Calculated properties

r²SCAN+rVV10 run on FeSi2 (Fm-3m) finished: density of states within about 0.2 eV of the Fermi energy = 0.838 states/eV per atom, average Fermi velocity = 4.298 10⁵ m/s, relative total energy (Cmce phase taken as zero) = 220.5 meV atom⁻¹
DFT (LDA) run on orthorhombic MoRuCo (No. 38), under biaxial strain of +0.5% in the (001) plane finished: density of states within about 0.2 eV of the Fermi energy = 1.030 states/eV per atom
SOGGA11 run on tetragonal TaCo4 (No. 87) (remark: doubtful: it relaxed to a cell whose proportions differ from the given one's by over 8%) finished: density of states within about 0.2 eV of the Fermi energy = 1.504 states/eV per atom, electron spin polarization in an energy window around EF = -27.43 %, maximum local spin moment = 1.063 Bohr magnetons
DFT (r2SCAN) run on monoclinic Sc3Se2S2 (No. 12), uniaxial strain ∥ [010]: -2% finished: density of states within about 0.2 eV of the Fermi energy = 0.441 states/eV per atom, strain energy per atom = 3.182 meV atom⁻¹, uniaxial stress (+ tensile, − compressive) = -2.223 GPa